Computed values

1. In2HfGeTe6 (C2, monoclinic): r²SCAN+rVV10 ρ_calc 6.27 g cm⁻³, energy above the lowest-energy combination of other phases 171 meV atom⁻¹, atomization energy per atom 3.46 eV per atom